Computed values

DFT (PBEsol) predicts that Sc4PAs3 in Cmmm has a density of states within about 0.2 eV of the Fermi level of 0.139 states/eV per atom.